DFT results

Calculations on the zirconium iridium telluride Zr6IrTe2 (P-62m, hexagonal) with LDA yield a density of states N(E) averaged over approximately EF ± 0.4 eV of 0.741 states/eV per atom. With r²SCAN+D3(BJ)-ATM, we obtain for the vanadium titanium molybdenum oxide V2TiMoO8 (Immm, orthorhombic) a density of states N(E) averaged over approximately EF ± 0.4 eV of 0.382 states/eV per atom, a spin polarization P close to the Fermi level of 97.51 % and a maximum spin magnetic moment on a single atom of 1.234 μB. With r²SCAN+D3(BJ), we obtain for a neutral selenium-site vacancy (V_Se) (site 2 of 3) in WSe6ICl6 (P-1, triclinic) (28-atom supercell) a density of states N(E) averaged over approximately EF ± 0.4 eV of 0.576 states/eV per atom. With BLYP, we obtain for a neutral native silicon interstitial (Si_i) in strontium lanthanum silicide SrLaSi3 (Cmcm, orthorhombic) (30-atom supercell) a density of states N(E) averaged over approximately EF ± 0.4 eV of 0.518 states/eV per atom. Calculations on a neutral tantalum-site vacancy (V_Ta) (site 1 of 2) in tantalum ruthenium selenide Ta3RuSe8 (Cm, monoclinic) (24-atom supercell) with r2SCAN yield a density of states N(E) averaged over approximately EF ± 0.4 eV of 0.551 states/eV per atom. With WC, we obtain for TiCuGa intermetallic (P-62m, hexagonal) a density of states N(E) averaged over approximately EF ± 0.4 eV of 0.643 states/eV per atom. With HSE06, we obtain for Rh substituting for Si in fluorite-type CoSi2 (Fm-3m) (1 in 16) a density of states N(E) averaged over approximately EF ± 0.4 eV of 0.254 states/eV per atom. With OFR2, we obtain for Zr3RhNiAuZn3 (P3, trigonal) a density of states N(E) averaged over approximately EF ± 0.4 eV of 0.646 states/eV per atom. With r2SCAN, we obtain for magnesium-site tin (Sn_Mg) in Mg2LaPt2 intermetallic (P2/m, monoclinic) (1 in every 12 substituted) a density of states N(E) averaged over approximately EF ± 0.4 eV of 0.508 states/eV per atom. Calculations on Mn substituting for Mg (4-fold site) in Mg9Si5 (P63/m) (1 in 18) with PBEsol yield a density of states N(E) averaged over approximately EF ± 0.4 eV of 0.219 states/eV per atom, a spin polarization P close to the Fermi level of -16.41 %, a net spin magnetic moment per cell of 4.51 μB and a maximum spin magnetic moment on a single atom of 3.465 μB. With optB88-vdW, we obtain for niobium-site molybdenum (Mo_Nb) in Ta4NbCN4 (P3m1, trigonal) (1 in every 4 substituted) a density of states N(E) averaged over approximately EF ± 0.4 eV of 0.287 states/eV per atom. Calculations on Zr substituting for Nb (site 2 of 2) in PtTiNb2S8 (P3m1) (1 in 8) with vdW-DF yield a density of states N(E) averaged over approximately EF ± 0.4 eV of 0.372 states/eV per atom. With HSE06, we obtain for silicon-site vanadium in zirconium nickel silicide ZrNi2Si2 (I4/mmm, tetragonal) (1 in every 10 substituted) a density of states N(E) averaged over approximately EF ± 0.4 eV of 0.416 states/eV per atom. Calculations on a neutral palladium-site vacancy (V_Pd) in YRhPdIn intermetallic (F-43m, cubic) (32-atom supercell) with r2SCAN yield a density of states N(E) averaged over approximately EF ± 0.4 eV of 0.572 states/eV per atom. Calculations on a neutral titanium-site vacancy (V_Ti) (12-fold site) in titanium gallium carbide Ti6Ga2C (P4/mmm, tetragonal) (36-atom supercell) with HSEsol yield a density of states N(E) averaged over approximately EF ± 0.4 eV of 0.632 states/eV per atom. With SG4, we obtain for SrPdAu4 (P-6m2) (remark: doubtful) a density of states N(E) averaged over approximately EF ± 0.4 eV of 0.257 states/eV per atom. With TPSS, we obtain for Ni3Ag5Au4In4 intermetallic (P-43m, cubic) a density of states N(E) averaged over approximately EF ± 0.4 eV of 0.409 states/eV per atom. Calculations on gold-site nickel (Ni_Au) (site 2 of 2) in Au3Cu intermetallic (Pmmn, orthorhombic) (1 in every 24 substituted) with HSE06 yield a density of states N(E) averaged over approximately EF ± 0.4 eV of 0.243 states/eV per atom. Calculations on Si substituting for Ga (3-fold site) in GaB3N2P2 (Cm) (1 in 4) with r2SCAN yield a density of states N(E) averaged over approximately EF ± 0.4 eV of 0.132 states/eV per atom. Calculations on a neutral hafnium-on-germanium antisite defect (Hf_Ge) (6-fold site) in hafnium zirconium iron germanide Hf2ZrFe4Ge4 (C2/m, monoclinic) (33-atom supercell) with r2SCAN (remark: doubtful: the cells may differ in a second way, such as a distortion that only some of them made, so their differences needn't come from the stated change) yield a density of states N(E) averaged over approximately EF ± 0.4 eV of 0.550 states/eV per atom and a spin polarization P close to the Fermi level of -32.68 %. Calculations on zirconium-site gallium (Ga_Zr) in cobalt zirconium silicide Co2ZrSi2 (I4/mmm, tetragonal) (1 in every 5 substituted) with PBEsol yield a density of states N(E) averaged over approximately EF ± 0.4 eV of 0.590 states/eV per atom. Calculations on Pd3CuO6 (R3) with r2SCAN yield a density of states N(E) averaged over approximately EF ± 0.4 eV of 0.524 states/eV per atom. With OFR2, we obtain for titanium-site hafnium (Hf_Ti) (14-fold site) in Ti4Ru5Al intermetallic (P4/mmm, tetragonal) (doped with 25% hafnium) a density of states N(E) averaged over approximately EF ± 0.4 eV of 0.285 states/eV per atom. Calculations on indium-site lead (Pb_In) in MgLaAgIn intermetallic (F-43m, cubic) (1 in every 8 substituted) with HSE06 yield a density of states N(E) averaged over approximately EF ± 0.4 eV of 0.349 states/eV per atom. With HSE06, we obtain for Sn substituting for V in VWTaC3 (P3m1) (1 in 4) a density of states N(E) averaged over approximately EF ± 0.4 eV of 0.286 states/eV per atom. With LDA, we obtain for a neutral calcium-site vacancy (V_Ca) in CaScAu4Al2 intermetallic (R-3m, rhombohedral) (32-atom supercell) a density of states N(E) averaged over approximately EF ± 0.4 eV of 0.469 states/eV per atom. With r²SCAN+SOC, we obtain for a neutral carbon-site vacancy (V_C) in Ti3NbC2N2 (Cmmm, orthorhombic) (32-atom supercell) a density of states N(E) averaged over approximately EF ± 0.4 eV of 0.370 states/eV per atom. Calculations on silicon-site magnesium (Mg_Si) in alpha-Pt2Si (1 in every 8 substituted) with WC (remark: doubtful) yield a density of states N(E) averaged over approximately EF ± 0.4 eV of 0.323 states/eV per atom. With WC, we obtain for Ti6AsPO (Cm, monoclinic) a density of states N(E) averaged over approximately EF ± 0.4 eV of 0.690 states/eV per atom and an alloy formation enthalpy from the C2/m parent compounds Ti6As2O and Ti6P2O of 1.510 meV/atom. With HSE06, we obtain for a neutral calcium-site vacancy (V_Ca) in CaIr2SiGe (P4/nmm, tetragonal) (30-atom supercell) a density of states N(E) averaged over approximately EF ± 0.4 eV of 0.309 states/eV per atom. With HISS, we obtain for ZrCu4Al intermetallic (F-43m, cubic) a density of states N(E) averaged over approximately EF ± 0.4 eV of 0.423 states/eV per atom. Calculations on silicon-site gallium (Ga_Si) in plutonium silicide Pu3Si2 (P4/mbm, tetragonal) (1 in every 12 substituted) with BEEF-vdW yield a density of states N(E) averaged over approximately EF ± 0.4 eV of 2.772 states/eV per atom, a spin polarization P close to the Fermi level of 77.43 %, a net spin magnetic moment per cell of 102 μB and a maximum spin magnetic moment on a single atom of 5.470 μB.